Simulation summary

According to PBE0@PBE, the (11-20) surface of NaSbTe2 in R-3m (8.7 Å film) has a CBM depth below vacuum of 3.21 eV.
At the HSE03 level, the (100) face of zirconium oxide ZrO2 in P42/nmc, tetragonal (10.9-Å-thick slab) (remark: doubtful: the cells may differ in a second way, such as a distortion that only some of them made, so their differences needn't come from the stated change) shows a CBM depth below vacuum of 1.95 eV. In the lab, ZrO2 (phase not stated) shows an electron affinity of 2.4 eV.
According to PBE+D3(BJ), the (110) face of cubic BAs (20.4-Å-thick slab) has a CBM depth below vacuum of 4.55 eV.
At the LDA level, the (100) face of ordered InP0.2As0.8 in I-4m2, tetragonal (8.6-Å-thick slab) shows a CBM depth below vacuum of 4.23 eV.
At the PBE+D3(BJ) level, a two-dimensional crystal of platinum sulfide PtS2 in P-3m1, trigonal (5 ML) shows a CBM depth below vacuum of 4.90 eV.
At the LAK level, a (11-20) thin film of ordered Cd0.5Hg0.5Te (~9 Å thick ({110} of the parent cubic lattice), outermost Te replaced by Se) shows a CBM depth below vacuum of 4.47 eV.
According to PBE, the (11-20) face of cadmium tin telluride CdSnTe2 in R-3m, rhombohedral (4.4-Å-thick slab) has a CBM depth below vacuum of 4.09 eV.
At the r²SCAN level, the (110) surface of zinc-blende SiGe in F-43m (3.9 Å film, hydrogen-capped) shows a CBM depth below vacuum of 2.71 eV.
At the rev-vdW-DF2 level, a two-dimensional crystal of ordered W0.5Mo0.5Te2 in Pmmn, orthorhombic (2 ML) shows a CBM depth below vacuum of 3.97 eV.
At the r2SCAN+rVV10 level, a two-dimensional crystal of ordered In0.75Ga0.25Te in Pm, monoclinic (1-layer-thick film) (remark: doubtful) shows a CBM depth below vacuum of 3.98 eV.
According to r2SCAN+rVV10, the (010) face of AlGa4As4Sb in Cm, monoclinic (8.1-Å-thick slab) has a CBM depth below vacuum of 4.04 eV.
According to RPBE, the (001) face of rutile HfO2 (9.6-Å-thick slab) has a CBM depth below vacuum of 1.50 eV. In the lab, HfO2 (phase not stated) shows an electron affinity of 2.5 eV.